Simulation summary

Formula & Space group & Case & Functional & Remark & Result \\
\hline
gallium mononitride & - & Ca–P defect pair (Ca_Ga–P_N), N↑ − N↓ equivalent to 0 μB at q = +3 and 1 μB at q = +2, higher-lying local minimum at q = +2 & r2SCAN meta-GGA & it has rearranged away from the named sites; one charge is never the lowest (negative U); the same atoms are lower as another defect; one vibration describes it poorly; such barriers missed their lab check, and real ones can be far lower & E_b,p (classical, CC diagram, q = +2 before capture) 1.00 eV \\
amorphous InGaO_x (In/Ga = 1/2) & - & O atom (bonded to 3 Ga; 3.91 Å from the defect) at interstitial H (charge -1; as a hydroxyl; nearest metals Ga at 2.3 Å, Ga at 2.5 Å, In at 2.5 Å, Ga at 2.9 Å and In at 3.0 Å) & HSE06 on r²SCAN geometries & such values missed their lab check; a learned potential made the glass; metals trap two of the electrons, and in HSE06 such forms are almost never as stable as charge +1; includes a lasting rearrangement of the glass & C_Q (e²qQ/h) of ¹⁷O 6.03 MHz \\
O vacancy with added F near the interface of SiO₂ on Si₀.₇₅Ge₀.₂₅(001) strained to Si & - & 5.6 Å into the a-SiO₂ from interface 1 & HSE06 hybrid DFT & one site in one model & integrated spin density in charge state 0 1 μB; closest-neighbor bond length of the F atom, to Si, charge state 0 1.584 angstrom; IAO charge on the fluorine atom (q = 0) -0.53 e; Hirshfeld spin population of the most spin-polarized atom, Si, charge state 0 0.65 μB \\
elemental silicon & - & Ge–S defect pair (Ge_Si–S_Si), charge +1, spin 1/2, about C3v symmetry, nucleus: Si with 4 Si at 2.35 to 2.36 Å, 5.76 Å from the atom with the most spin, mean of 3 alike & r²SCAN on HSE06 geometries & - & spin-up minus spin-down electron count in the atom's Voronoi cell 0.017 electrons \\
GaH₂F + H₂ → GaH₃ + HF (gas-phase protonolysis) & - & - & PBE0-D3(BJ)//ωB97X-D3(BJ) & - & enthalpy change of the reaction at 298 K 84.6 kJ mol⁻¹ \\
gaseous Ti(C2H5)(CH3)Cl2 & - & - & ωB97X-D3(BJ) & - & dipole moment μ 2.34 D \\
CdMg₃Te₄ & P4̄3m & I dopant on a Te site (I_Te), alloy with ordered site occupancies & DD-RSH-CAM & - & distance between I and its nearest neighbor Mg in the -1 charge state 2.77 angstrom; off-centre displacement of the I atom at charge -1 0.58 angstrom \\
amorphous indium gallium zinc oxide with an atomic ratio of In:Ga:Zn = 10:1:1 & - & O atom (bonded to 3 In and 1 Zn; 3.06 Å from the defect) at interstitial H (charge +1; as a hydroxyl; nearest metals In at 2.8 Å, In at 2.9 Å, In at 2.9 Å, In at 3.0 Å and In at 3.0 Å) & r2SCAN meta-GGA & such values missed their lab check; a learned potential made the glass; includes a lasting rearrangement of the glass; the sign means little, as η is near 1 & C_Q (e²qQ/h) of ¹⁷O -2.84 MHz; EFG asymmetry parameter η 0.90 \\
amorphous Ga-Zn oxide (Ga:Zn = 5:1) & - & O atom (bonded to 3 Ga; 3.70 Å from the defect) at interstitial H (charge +1; as a hydroxyl; nearest metals Ga at 2.5 Å, Ga at 2.6 Å, Ga at 2.6 Å, Ga at 2.7 Å and Ga at 3.3 Å) & r2SCAN meta-GGA & not checked against measurements; a learned potential made the glass; includes a lasting rearrangement of the glass; without the cell's charged background, about 0.2 eV higher per unit of positive charge; with the core hole its sign may differ & O 1s binding energy shift without final-state effects, relative to the O average in the defect-free film -0.67 eV; change in the atom's initial-state O 1s binding energy on introducing the defect -0.46 eV \\
monoclinic HfO2 & P21/c & Ti on Hf's site next to interstitial O, charge +1, spin 1/2, about C1 symmetry, nucleus: O with 3 Hf at 2.06 to 2.12 Å and 1 O at 2.22 Å, 2.22 Å from the atom with the most spin & HSE06 hybrid DFT & - & smallest-magnitude principal value of the ¹⁷O hyperfine tensor -1.10 MHz; ¹⁷O A-tensor eigenvalue of intermediate magnitude -1.41 MHz; ¹⁷O principal hyperfine coupling constant (largest in magnitude) -82.9 MHz; core-polarisation term of the isotropic ¹⁷O HFCC 23.1 MHz \\
single Fe adatom at a triangular-microfacet step edge (B step) on the (111) face of Cu & - & - & transition-state theory on PBEsol with r²SCAN+rVV10's prefactor & the same calculation in r2SCAN+rVV10 missed its lab check on barriers & jump rate per path over the step edge to the lower terrace at 25 °C 1.8 s⁻¹; jump rate per path over the step edge to the lower terrace at 100 °C 510 s⁻¹; jump rate per path over the step edge to the lower terrace at 250 °C 310000 s⁻¹; jump rate per path over the step edge to the lower terrace at 400 °C 1.1e+07 s⁻¹ \\
amorphous indium gallium zinc oxide with an atomic ratio of In:Ga:Zn = 2:1:3 & - & Zn atom (bonded to 4 O at 1.91 to 2.17 Å), melt-quench model no. 5, without defects & r²SCAN with semicore states & such values missed their lab check; a learned potential made the glass & ⁶⁷Zn quadrupole coupling C_Q (eQV_zz/h) -27.6 MHz \\
AlN (101̄0) surface, OH:Al = 1:1 and H:N = 1:1 in the top layer, OH on Al and H on N & - & reaction O-H* + WF6 → O-WF5* + HF (first ligand exchange), surface cell area 0.93 nm² & r²SCAN+rVV10 & not checked against measurements & reaction energy ΔE, separated reactants → separated products -0.48 eV; energy of the adsorbed products relative to the separated reactants, before desorption -1.26 eV; product desorption energy 0.78 eV \\
gas-phase ligand-exchange reaction HfH₃I + SiH₄ → HfH₄ + SiH₃I & - & - & collision-limit rate theory on PBE0-D3(BJ)//ωB97X-D3(BJ) & not checked against measurements; no saddle was found, and the real rate may be far lower & log10 rate constant (upper bound, cm3 molecule-1 s-1, 100 °C, high-P limit) -27.3; log10 rate constant (upper bound, cm3 molecule-1 s-1, 200 °C, high-P limit) -23.5; log10 rate constant (upper bound, cm3 molecule-1 s-1, 300 °C, high-P limit) -21.1; log10 rate constant (upper bound, cm3 molecule-1 s-1, 400 °C, high-P limit) -19.3 \\
amorphous InGaO_x (In/Ga = 3/1) & - & Ga atom (bonded to 4 O; 3.41 Å from the defect) at an O vacancy holding one H (charge +1; as H on metal; the missing O was bonded to 3 In and 1 Ga; nearest metals Ga at 1.8 Å, In at 2.2 Å, In at 2.3 Å, In at 2.8 Å and Ga at 3.4 Å) & HSE06 on r²SCAN geometries & such values missed their lab check; a learned potential made the glass & C_Q (e²qQ/h) of ⁷¹Ga -13.1 MHz \\
bare Pt(111) & - & C atom (bonded to O and 2 C) of intact adsorbed acetylacetone (enol), coverage 0.94 per nm² & r²SCAN ΔSCF on r²SCAN+rVV10 geometries & not checked against measurements & core-level C 1s binding-energy shift (relative to C bonded to O and 2 C in gaseous Hacac, 1.31, 1.38 and 1.49 Å from its heavy neighbours, after adding the adsorbate-free surface's work function) -1.34 eV; initial-state part of the C 1s shift (relative to C bonded to O and 2 C in gaseous Hacac, 1.31, 1.38 and 1.49 Å from its heavy neighbours, after adding the adsorbate-free surface's work function) 2.13 eV; final-state (screening) part of the C 1s shift (relative to C bonded to O and 2 C in gaseous Hacac, 1.31, 1.38 and 1.49 Å from its heavy neighbours, after adding the adsorbate-free surface's work function) -3.47 eV \\